NaCl-type MgSe (under biaxial strain of -1.2% in the (111) plane) was studied in HSE06@PBE, where its calculated bandgap energy equals 2.7 eV. In the lab, unstrained MgSe (zincblende, F-43m) shows a band gap of 4.0 eV.

Within PW91, ordered FeS0.5Se0.5 (P4/nmm, tetragonal) (under biaxial strain of -1.5% in the (001) plane) (remark: doubtful) is found to have a calculated bandgap energy of 0.0 eV.

Within PBE, Zr5HfCN5 (P3m1) (remark: doubtful: it includes the strain energy of another functional's geometry) is found to have an E_f of -1.7 eV per atom.

Within SCC-DFTB (tight binding), lonsdaleite (C) (P63/mmc) (+2% biaxial strain in the (0001) plane, other dimensions held) is found to have a hole effective mass mh* harmonically averaged over directions of 0.563 m0, a strain energy of 19.94 meV per atom and an average in-plane stress (tensile positive) of 26.86 GPa. Experimentally, C (diamond, Fd-3m) has a hole mass of 1.1 m_e (single crystal, effective mass from Hall data, natural p-type, Hall measurements).